Simulation summary

| Compound | Symmetry | Method | Remark | Result |
|---|---|---|---|---|
| orthorhombic ordered Ge$_{0.2}$Si$_{0.8}$C | Imm2 | GFN1-xTB (tight binding) | doubtful | hole effective mass m$_h$* harmonically averaged over directions 0.703 m_0 |
| cubic intermetallic RuLiZn$_2$ | Fm-3m | DFT-LDA | doubtful | mean Fermi velocity ⟨v$_F$⟩ 5.560 10⁵ m/s |